SevenNet-l3i5+D3(BJ) (machine-learned potential) run on Li2TaNbO6 (space group C2) finished: frequency of the lowest Γ-point optical mode (negative values denote imaginary frequencies) = 35.45 cm^-1
PET-OMAD-S (machine-learned potential) run on BaIn2 (space group P4/nmm, tetragonal), [110] axis strained uniaxially by -3% finished: frequency of the lowest Γ-point optical mode (negative values denote imaginary frequencies) = 46.66 cm^-1
MACE-MPA-0 (machine-learned potential) run on In3GaS4 (space group Cmmm), on the lattice of In3GaSe4 finished: frequency of the lowest Γ-point optical mode (negative values denote imaginary frequencies) = -121.0 cm^-1
rigid-ion Morse (force field) run on Ba4ZrSn3O12 (space group Im-3m) finished: frequency of the lowest Γ-point optical mode (negative values denote imaginary frequencies) = 99.64 cm^-1
SevenNet-0 (machine-learned potential) run on ZrSiC2 (space group P3m1, trigonal) finished: frequency of the lowest Γ-point optical mode (negative values denote imaginary frequencies) = 55.70 cm^-1
MACE-MPA-0 (machine-learned potential) run on NaLiLu2O4 (space group I-4m2, tetragonal) finished: frequency of the lowest Γ-point optical mode (negative values denote imaginary frequencies) = 96.40 cm^-1
PET-OMat-S+D3(BJ) (machine-learned potential) run on SnSi7C8 (space group P3m1) finished: frequency of the lowest Γ-point optical mode (negative values denote imaginary frequencies) = 72.83 cm^-1
GGA-PBE run on GeSiO3 (space group Amm2, orthorhombic) finished: frequency of the lowest Γ-point optical mode (negative values denote imaginary frequencies) = -61.28 cm^-1
GGA-PBEsol run on FePt2Pd (space group P4/mmm) (remark: not the ground state) finished: frequency of the lowest Γ-point optical mode (negative values denote imaginary frequencies) = 104.6 cm^-1
PET-OMat-S (machine-learned potential) run on Ru2NiCu (space group R-3m, rhombohedral) finished: frequency of the lowest Γ-point optical mode (negative values denote imaginary frequencies) = 84.74 cm^-1
GGA-PBE run on MgCdZnO3 (space group P3m1, trigonal) finished: frequency of the lowest Γ-point optical mode (negative values denote imaginary frequencies) = 60.35 cm^-1
r²SCAN run on hexagonal NiSe, under 2.5 GPa finished: frequency of the lowest Γ-point optical mode (negative values denote imaginary frequencies) = 108.1 cm^-1
GGA-PBE run on theta-TaN, under biaxial strain of +0.5% in the (0001) plane finished: frequency of the lowest Γ-point optical mode (negative values denote imaginary frequencies) = 503.6 cm^-1
SevenNet-l3i5 (machine-learned potential) run on trigonal Te (space group P3221), -0.8% uniaxial strain along [1-100] finished: frequency of the lowest Γ-point optical mode (negative values denote imaginary frequencies) = 56.41 cm^-1
MACE-MPA-0 (machine-learned potential) run on Li3Co2NbO6 (space group C2/m, monoclinic) finished: frequency of the lowest Γ-point optical mode (negative values denote imaginary frequencies) = -48.35 cm^-1
PET-OMAD-S (machine-learned potential) run on GaInAsN (space group R3m, rhombohedral) finished: frequency of the lowest Γ-point optical mode (negative values denote imaginary frequencies) = 58.13 cm^-1